When Ba2Pt2InSnGe4 (P4mm) (superlattice, 2/2 stacking) is calculated with HISS, the V/N is 23 Å³/atom.